| Formula | Symmetry | Case | Method | Remark | Result |
|---|---|---|---|---|---|
| pristine AlN(101̄0) | - | ordered monolayer of the thiol C18H38S (R-SH → RS* + H*, R = octadecyl, H* on a surface anion), molecules packed at 4.32 per nm², 2 to a cell | rev-vdW-DF2 | this kind of calculation missed its lab check; such changes were mostly too negative | coating-induced vacuum level shift without band bending -0.50 eV |
| B penetration into Al-terminated θ-CuAl₂(001) | - | B coverage 1.4 atoms/nm², from the most stable surface site to the most stable subsurface site up to 2.15 Å deep | r2SCAN+rVV10 + harmonic transition-state theory on rescaled rev-vdW-DF2 geometries and vibrations | not checked against measurements | log₁₀ k (T = 200 °C, k in s⁻¹) 1.7; log₁₀ k (T = 300 °C, k in s⁻¹) 3.7; log₁₀ k (T = 400 °C, k in s⁻¹) 5.1 |
| Cr(CO)₆/W(110), clean surface | - | molecular adsorption, coverage 0.88 nm⁻² | r2SCAN+rVV10 | at best metastable, as a reacted form is lower in r2SCAN+rVV10 | d_min(Cr_ads-W_surf) 2.74 Å; d_min(C_ads-W_surf) 2.13 Å; d_min(O_ads-W_surf) 2.11 Å; largest C-O bond length change upon adsorption 0.232 Å; largest Cr-C bond length change upon adsorption 0.133 Å |
| rhombohedral LiTaO₃ | R3c | LiNbO₃ prototype, fully relaxed shear in the (0001)[21̄1̄0] slip system | DFT-r2SCAN | this method missed its lab check | ideal shear strength (ISS) taken as the first peak in true stress 9.67 GPa; theoretical strength as a fraction of the shear modulus (τth/μ) 0.097 |
| tetragonal CaPt₂Ge₂ | P4/nmm | - | DFT-r2SCAN | the lattice has imaginary phonons at 295 K in one or more functionals | lattice parameter a 4.2995 Å; unit-cell edge length c 10.157 Å |
| surface dissociation step H₂(ad) → 2 H(ad) on ruthenium(0001) with a pre-existing oxygen coverage of 11.8 atoms per nm² | - | cell cross-section 1.02 nm^2 | optB88-vdW//rev-vdW-DF2 | the same calculation in rev-vdW-DF2 missed its lab check on clean surfaces' barriers | reverse activation energy relative to the separately adsorbed products 0.44 eV; transition-state energy relative to the gas-phase reactant 0.30 eV |
| the aqueous cleavage of the Al-O bond of Al(OH)2(H2O)-OSi(OH)3 (a cluster model of a silicate of Al) by HCl | - | 3 further explicit waters, etchant at 1 mol/L, its parts already together, a path on which the metal first binds the new group | ωB97M-V/C-PCM//B3LYP-D4 | this method missed its lab check; includes the metal's uptake of water; the metal may hold too few waters; forms with a further bridge, which can be much lower, were left out | free energy of the pre-reaction complex with respect to the isolated reactants at 25 °C -29.9 kJ/mol; ΔG‡(TS1) vs. separated reactants (Al–Cl formation, 25 °C) -27.8 kJ/mol; ΔG(INT1) at 25 °C relative to separated reactants (scissile bond intact, incoming non-water ligand coordinated to the metal) -39.3 kJ/mol; ΔG of TS2 vs. separated reactants (H transfer, 25 °C) -2.9 kJ/mol; Gibbs energy of the 2nd intermediate with respect to the infinitely separated reactants at 25 °C (bond retained, new group other than water coordinated to the metal) -15.0 kJ/mol; relative Gibbs energy of TS3 (Al-O scission, 25 °C, separated reactants = 0) 1.4 kJ/mol |
| Sb-substituted ZnO (P63mc, Zn-site dopant fraction 1.39%, dopant density 5.9×10²⁰ cm⁻³) | - | ordered doping, neutral 3m-symmetry centers, lattice parameters constrained to undoped r2SCAN values, excluding spin-orbit coupling | TASK on r2SCAN geometries | not checked against measurements; another form is close in energy, and other methods may prefer it | Fermi level position above the CBM 0.636 eV |
| P42/nmc tetragonal HfO₂ containing 6.25% cerium on the metal sites | - | relaxed lattice parameters and positions (zero stress), one Hf₃₀Ce₂O₆₄ SQS, no configurational averaging | DFT-r2SCAN | the same calculation in r2SCAN+rVV10 missed its lab check; functionals disagree widely | tr(ε^S)/3 (static, relative) 118.7; ε_min^S (static, smallest principal value) 18.3; second-largest principal static permittivity at constant strain 165.1; maximum principal static dielectric constant, strain-clamped 172.7 |
| the aqueous equilibrium [TiF6]²⁻ + F⁻ ⇌ [TiF7]³⁻ | - | - | LC-ωPBE-D3(BJ)/SMD//B3LYP-D4 with no outer waters | the same calculation in ωB97M-V/SMD missed its lab check; the method's mean absolute error on like measurements is 8.8 log units | log10 of the stability constant at 25 °C -19.7 |
| NF₃ on the hydroxylated (001) facet of anatase-phase TiO₂ carrying 4.7 terminal OH groups per nm² | - | coverage 0.78 per nm², reacted: split into NO (with O from the surface, unbound) and 3 × F (on Ti), 3 F-N bonds opened | rev-vdW-DF2//r2SCAN+rVV10 | not checked against measurements; the real surface's reconstruction is left out; other products may be lower | ΔE_ads, reactive, from the gas phase (exothermic < 0) -4.15 eV |
| gaseous CrF4⁺ | - | doublet, cation of: chromium tetrafluoride | ωB97X-D3(BJ) | - | Hirshfeld partial charge on chromium 1.15 e; Hirshfeld charge q(F) per atom -0.04 e; Hirshfeld spin population on the Cr atom 0.89; spin population (Hirshfeld) of each fluorine atom 0.03 |
| clean copper (111) surface | - | reaction Ru(EtCp)2 → Ru(EtCp)* + EtCp* (Ru(EtCp)2 = bis(ethylcyclopentadienyl)ruthenium) at a full inhibitor layer of butylamine (bound by BuNH2 → C4H10N* + ½ H2; 6.1 per nm²), simulation cell cross-section 1.48 nm² | r2SCAN+rVV10 | not checked against measurements; a surface atom is drawn up, over an unknown barrier; from a constrained structure, not a true saddle; its electronic state is in doubt | transition-state energy referenced to the reactants at infinite separation 4.27 eV; activation barrier relative to the adsorbed state 4.69 eV; change in transition-state energy on inhibition, inhibited minus uninhibited, most favourable site on each surface 4.41 eV |
| Ti vacancy in a stack of monoclinic HfO2(010) between TiN(001) electrodes | - | in the electrode, 4.2 Å from interface 1, coordinated by 6 N, 9.4×10¹³ cm⁻² | DFT-PBEsol | one site in one model; only its sign was checked against measurements | shift in electron barrier height (positive if the EWF increases) 0.00 eV |
| clean molybdenum (110) surface | - | reaction [C4H10O3P]* + Mo(PhEt)2 → [C4H10O3P]Mo(PhEt)* + PhEt (Mo(PhEt)2 = bis(ethylbenzene)molybdenum) at a full inhibitor layer of butylphosphonic acid (bound by BuPO3H2 → PC4H10O3* + ½ H2; 5.9 per nm²), A = 1.54 nm², P = 10 Pa | transition-state theory on optB88-vdW//r2SCAN+rVV10 | not checked against measurements; a structure isn't fully relaxed; from a constrained structure, not a true saddle; with estimated vibrations | Arrhenius activation energy referenced to the adsorbed state at 250 °C 7.07 eV; log10 of the rate constant from the adsorbed state in s⁻¹ at 250 °C -55.7; log10 of the reaction probability per impingement at T = 250 °C -68.5 |
| antipolar orthorhombic (Pbca) HfO₂ doped with 9.38 cat.% Ni, charge-compensated by oxygen vacancies on 4.69% of the O sites | - | relaxed lattice parameters and positions (zero stress), one Hf₂₉Ni₃O₆₁ SQS, no configurational averaging | DFT-r2SCAN | not checked against measurements; an electronic state is unsure | ΔE relative to the polar Pca2_1 phase -9.0 meV per formula unit |
| anatase-based superlattice with TiO₂ and HfO₂ layers parallel to the (100) plane | - | 1 and 1 cation planes in turn, stress-free, space group P21/m, the ideal anatase cell's axes | DFT-PBEsol | the same calculation in PBEsol on the r2SCAN+rVV10 structure missed its lab check | a-axis high-frequency permittivity ε∞ 5.11; high-frequency relative permittivity ε∞ in the b direction 5.24; c-axis electronic dielectric constant 4.88 |
| hydrogen interstitial in low-density a-InGaZnO₄ with a density of 4.75 g cm⁻³ | - | 168-atom supercell, sample 6 | r2SCAN + transition-state theory | a learned potential made the glass; the activation energy is too high, to judge by measurements | trap-limited defect diffusivity at 100 °C as log10(D in cm²/s), EF at the CBM, trapping in charge state -1 -20.8; trap-limited defect diffusivity at 200 °C as log10(D in cm²/s), EF at the CBM, trapping in charge state -1 -16.8; trap-limited defect diffusivity at 300 °C as log10(D in cm²/s), EF at the CBM, trapping in charge state -1 -14.1; trap-limited defect diffusivity at 400 °C as log10(D in cm²/s), EF at the CBM, trapping in charge state -1 -12.2 |
| an O vacancy with added 2 H near the interface of amorphous Al2O3 on amorphous InGaZn4O7 | - | 0.7 Å into the amorphous Al2O3 from interface 1 | TASK | one site in one model; one charge is only metastable; includes a wider rearrangement of the stack; the same calculation in HSE06 missed its lab check | ε(+2/+1) − E_VBM, a-InGaZn₄O₇ 5.35 eV; ε(+2/0) − E_VBM, a-InGaZn₄O₇ 2.43 eV |
| an O vacancy near the interface of amorphous HfO2 on amorphous InGa3Zn2O8 | - | 2.0 Å into the amorphous HfO2 from interface 1, at a site bonded to 3 Hf + 1 Zn | DFT-HSE06 | one site in one model; one charge is only metastable; includes a wider rearrangement of the stack; a charge may be bound only by the small cell; a lower structure may be missing; this method missed its lab check | ε(+2/+1) − E_VBM, a-InGa₃Zn₂O₈ 5.24 eV; thermodynamic transition level (+2/+1), energy below the conduction band minimum of amorphous InGa₃Zn₂O₈ -2.38 eV; ε(+2/+1) − E_VBM, a-HfO₂ 4.70 eV; thermodynamic transition level (+2/+1), energy below the conduction band minimum of amorphous HfO₂ 0.86 eV |
| SiH3OH adsorbed on Si-terminated tetragonal WSi2(112) | - | - | rev-vdW-DF2 | - | change in zero-point energy upon adsorption 0.04 eV; net Bader charge of the adsorbate -0.08 e; work function change upon adsorption at one adsorbate per 1.24 nm² -0.80 eV; ω_max of the adsorbate (harmonic) 3522 cm-1 |
| gas-phase reaction TiF3Cl → TiF3 + Cl | - | - | a collision-limit estimate on r2SCAN-D4//PBE0-D3(BJ) | not checked against measurements | common logarithm of an upper bound on the high-pressure-limit rate constant in s⁻¹ at 200 °C -30.1; common logarithm of an upper bound on the high-pressure-limit rate constant in s⁻¹ at 300 °C -22.0; common logarithm of an upper bound on the high-pressure-limit rate constant in s⁻¹ at 400 °C -16.2 |
| pair of neutral Cr and As atoms in vacuum | - | lowest-energy state found, classical scattering from the repulsive branch, As incident on Cr at rest, as a function of laboratory energy | scalar-relativistic r2SCAN | not checked against measurements | nuclear contribution to the stopping cross section at 244 eV 443 eV Å²; nuclear contribution to the stopping cross section at 732 eV 814 eV Å²; nuclear contribution to the stopping cross section at 2441 eV 1380 eV Å²; nuclear contribution to the stopping cross section at 7323 eV 2090 eV Å² |
| bare Ru(0001) vs. methylated amorphous SiO₂ standing in for SiOCH, σ(Si-CH₃) = 2.8 nm⁻², σ(OH) = 1.4 nm⁻² | - | initial uptake of bis(cyclopentadienyl)ruthenium after the inhibitor butanal (100 Pa; a layer with a one-molecule gap in each cell wherever it stays), precursor partial pressure 10 Pa | transition-state theory on rev-vdW-DF2//r2SCAN+rVV10 (no better than guessing on published processes) | this method missed its lab check on sticking probabilities; first steps on ideal surfaces, not a film's selectivity; one patch of a glass that a learned potential made; the slab may have a lower form; this approach missed its lab check on selectivity; uptake on Ru(0001) may be too high; uptake on SiOCH may be too low | log10 of the relative uptake rate on Ru(0001) versus SiOCH at 150 °C 22.7; log10 of the relative uptake rate on Ru(0001) versus SiOCH at 250 °C 18.2; log10 of the relative uptake rate on Ru(0001) versus SiOCH at 350 °C 15.0 |
| gaseous HO2 | - | name: hydroperoxyl radical | ωB97M-V without VV10//ωB97X-D3(BJ) | - | magnitude of the dipole moment 2.22 D |
| an O vacancy with added Se near the interface of amorphous SiO2 on amorphous InGaZnO4 (model 2) | - | 1.2 Å into the amorphous InGaZnO4 from interface 1 | HISS | one site in one model; includes a wider rearrangement of the stack; not checked against measurements | energy gain on capture of a free Se atom (positive if bound) without change of the charge state +1 3.02 eV |
| Mo-substitutional Zn in freestanding ML 2H-MoS₂ | - | - | rev-vdW-DF2 | not checked against measurements | ΔHf(q = 0) vs hcp Zn and bcc Mo 5.44 eV |
| clean RuAl(110) surface | - | C atom (bonded to 2 H and C, and to 2 Ru of the surface; one of 2 alike) of intact adsorbed (2,4-dimethylpentadienyl)(ethylcyclopentadienyl)ruthenium, 1.00 nm⁻² coverage | PBEsol ΔSCF on r2SCAN+rVV10 geometries | not checked against measurements; partly dissociated, with a bond stretched by over 18% | core-level C 1s binding-energy shift (relative to C bonded to 2 H, C and Ru in gaseous Ru(EtCp)(dmpd), after adding the adsorbate-free surface's work function) -0.05 eV |
| normal spinel MgAl₂O₄ | - | C-on-Mg substitution | DFT-HSE06 | the host's gap may be too narrow | E(0/2+) - E_VBM 4.60 eV; E_CBM - E(0/2+) 2.58 eV; E(−/0) - E_VBM 5.29 eV; E_CBM - E(−/0) 1.89 eV; E(2−/−) - E_VBM 5.67 eV; E_CBM - E(2−/−) 1.51 eV |
| BH₃* → BH₂* + H* on Ni(111) | - | - | rev-vdW-DF2 | - | r(B···H) of the scissile bond in the transition structure 1.63 Å; transition-state imaginary-mode wavenumber with immobile slab atoms, sign dropped 522 cm-1; net QTAIM charge on the adsorbate in the transition state -0.22 e; change in forward activation energy on including zero-point energy -0.08 eV |
| gaseous GaMe(CF3) | - | name: methyl(trifluoromethyl)gallium | r2SCAN-D4//ωB97X-D3(BJ) | not checked against measurements | vertical ionization potential 8.15 eV; IP_ad 7.05 eV; EA_v 1.21 eV; adiabatic electron affinity Eea 1.75 eV; anion vertical detachment energy 2.12 eV |
| Al(110) + 13.3 O/nm² (adsorbed on the bare surface) | - | 0.90 nm^2 surface supercell | r2SCAN+rVV10 | a rebuilt layer, which a real surface needn't reach | mean q_Bader(Al) before modification, lifted surface Al bonded to 4 added O atoms -0.04 e; post-modification mean Bader charge, lifted surface Al bonded to 4 added O 2.57 e; average length of the intact Al–Al back bonds before surface modification, for a lifted surface Al that binds 4 added O 2.805 Å; mean Al–Al back-bond length after modification (intact bonds, lifted surface Al bound to 4 added O) 2.831 Å |